Q: What does hybrid DFT (HSE06) give for InAlTe2 [I-42d]?
A: The theoretical least direct gap is 1.94 eV.